First-principles data

[Ni(H3SiO4)2(H2O)4] (solvent: water), octahedral, triplet, ligand bound by 1 O and 1 OH, protonated at O ×5 and coordinated O; ligand, in any protonation state: silicate | B3LYP-D4/C-PCM with no outer waters | Ni–O(ligand) distance 2.031 Å | bond length from Ni to the ligand's OH 2.133 Å | shortest Ni–O(water) distance 2.093 Å | length of the longest nickel–water bond 2.115 Å
[Ni(HO2)(OH)(H2O)4] (solvent: water), octahedral, triplet, ligand bound by 1 O, protonated at O; ligand, in any protonation state: peroxide | B3LYP-D4/C-PCM with no outer waters | Ni–O(ligand) distance 2.016 Å | Ni–O distance to the hydroxido ligand 2.023 Å | shortest Ni–O(water) distance 2.137 Å | length of the longest nickel–water bond 2.160 Å